Calculated properties

[HSE06 on r2SCAN geometries] amorphous InGaZnO4 (cooled at 3 K/ps), O atom (bonded to 2 In and 1 Ga; 3.97 Å from the defect) at interstitial H (charge +1; as a hydroxyl; nearest metals Zn at 2.4 Å, In at 2.7 Å, Zn at 2.9 Å, Ga at 3.0 Å and Zn at 3.0 Å) (remark: such values missed their lab check; a learned potential made the glass; includes a lasting rearrangement of the glass): NQCC C_Q for ¹⁷O = 5.59 MHz